Simulation summary

near-interface Ga dangling bond with three N back-bonds at SiO₂ on both polar faces of GaN, 0.7 Å into the GaN from interface 1, the Ga face, (0001), of GaN against SiO2, total charge 0, reaction: among the atoms of Ga-H + HF, a step that breaks Ga-H and F-H and forms Ga-F, Ga-H and H-H by r2SCAN meta-GGA (remark: one path at one site in one model; a more direct path may be much lower; an end point may not be fully relaxed; r2SCAN's zero-point terms may not suit the hybrids; not checked against measurements) => ΔETS relative to a lone neutral passivated DB and HF gas -0.60 eV